DFT results

## interstitial O2 molecule in amorphous In-Ga-Zn oxide (In:Ga:Zn = 3:1:2)
DD-PBE0 results
remark: a learned potential made the glass; not checked against measurements, and a related check on crystals missed
standard deviation of the defect transition level between charge states 0 and -1 across sites neighbouring voids: 0.44 eV

## interstitial O2 molecule in amorphous In-Ga-Zn oxide (In:Ga:Zn = 2:1:1)
HSE06 results
remark: a learned potential made the glass; not checked against measurements, and a related check on crystals missed
standard deviation of the defect transition level between charge states 0 and -1 across sites neighbouring voids: 0.30 eV